4H-silicon carbide, C-site P paired with Si-site P (PC–PSi), 4H polytype, charge 0, Cs symmetry, local vibrational mode: the highest of 3, mostly of atoms other than the defect's P, in a phonon gap
functional: r2SCAN
remark: its lab check passed, but had no case like this
harmonic vibrational frequency: 720 1/cm

gaseous Mo(EtCp)(NO), name: (ethylcyclopentadienyl)(nitrosyl)molybdenum
functional: binary-encounter-Bethe (BEB) theory on G0W0 levels//ωB97X-D3(BJ)
remark: not checked against measurements; a ground state's spin is unsure
maximum total electron ionization cross section σ_max: 28.1 Å²
position of the maximum in the electron ionisation cross-section: 72 eV

phosphorus diffusion along the CSL heterointerface of Rh(111) and Al-terminated α-phase Al2O3(0001), 3:1 coincidence cell, rotation angle 30°, Al2O3 strained by -2.2% and -2.2%
functional: RPBE
remark: the same calculation in r2SCAN missed its lab check; an idealized interface; the cell's two interfaces act on each other across the thin layer
sum of migration energy along [-101] and any defect formation energy: 1.27 eV
sum of migration energy along [1-21] and any defect formation energy: 1.27 eV
minimum activation energy over directions, referenced to bulk diffusion: -0.63 eV
difference between grain-boundary and bulk activation energies plus segregation energy (lowest-barrier direction): -1.53 eV

interstitial B near the interface of HfO2/SiO2 on Si(001) (model 2), 0.0 Å into the amorphous SiO2 from interface 3, the second interface of SiO2 with HfO2, bonded to 2 O at charge +3, bonded to 2 Hf + 1 O at charge -1
functional: r2SCAN
remark: one site in one model; includes a wider rearrangement of the stack; the defect moves or rebonds away from this site; not converged with the cell's size; its depth differs with its charge; the same calculation in HSE06 missed its lab check
U_eff (q = +2): -1.58 eV
U_eff (q = +1): 4.71 eV

ordered Hf0.5Zr0.5O2 (Pc, no. 7), O-site F paired with Hf-site Sc (FO–ScHf), polar orthorhombic phase, Hf and Zr in alternate (001) planes, charge -2, on the O site with 2 Zr at 2.04 to 2.16 Å and 1 Hf at 2.13 Å, atom: Zr with 6 O at 2.10 to 2.24 Å and 1 F at 2.20 Å, 2.2 Å from the defect
functional: PBEsol ΔSCF on r²SCAN geometries
remark: such values missed their lab check, which had only other elements; less sure, as charge may have moved towards the hole
Zr 3d core-level shift (CLS) referenced to the ideal bulk crystal: -1.67 eV

2D α-In2Se3-like AlInS2Se with the bottom-to-top atomic sequence S-Al-Se-In-S, reversed form (fourfold metal on top), relaxed cell, vs. polar form with fourfold metal at bottom
functional: PBEsol
remark: not checked against measurements
total-energy difference E − E(polar): -47.61 meV per 5-atom cell

bare β-Ga2O3(010), ordered monolayer of the carboxylic acid C7H6O2 (R-COOH → RCOO* + H*, R = phenyl, H* on a surface anion), molecular coverage 4.37 nm⁻², 3 per periodic cell
functional: optB88-vdW on rev-vdW-DF2 geometries
remark: not checked against measurements; the uncoated surface has a lower, rebuilt form
ΔE_rxn per molecule (vs uncoated surface + gas, negative if favourable): -2.93 eV

amorphous In-Zn mixed oxide with a molar In-to-Zn ratio of 5:1, In atom (bonded to 6 O at 2.06 to 2.63 Å), defect-free, melt-quenched sample 3
functional: r2SCAN
remark: such values missed their lab check, which had only other elements; a learned potential made the glass
¹¹⁵In quadrupole coupling C_Q (eQV_zz/h): 238 MHz
EFG asymmetry parameter η: 0.86